Simulation summary

1. K6TiV2F18 (space group P-3m1): r2SCAN largest on-site spin moment 0.970 μB
2. Hf2SiGe (space group Fm-3m), at 12 GPa: PBEsol near-Fermi-level density of states (DOS, window half-width ≈ 0.2 eV) 1.108 states/eV per atom, average electron speed at the Fermi level 3.829 10⁵ m/s